{"formula": "orthorhombic Mg₃ZnO₄", "sg": "Cmmm", "xc": "PBE+D3(BJ)", "remark": "doubtful", "hole eff. mass (directional harmonic avg.) [m_0]": 1.524}
{"formula": "orthorhombic Ni₃Au₂Cd₃", "sg": "Pmmm", "case": "+0.8% biaxial strain in the (001) plane", "xc": "DFT-PBE", "total energy per atom referenced to zero strain [meV/atom]": 0.806, "average in-plane stress (σxx + σyy)/2 (tensile > 0) [GPa]": 1.045}
{"formula": "rhombohedral Mo₂S₃Se", "sg": "R3m", "xc": "PBE+D3(BJ)", "formation energy per atom [eV/atom]": -0.92}
{"formula": "tetragonal GeCS₄", "sg": "I4̄", "xc": "MACE-MPA-0 (machine-learned potential)", "remark": "without LO-TO splitting", "top zone-centre optical mode [1/cm]": 665}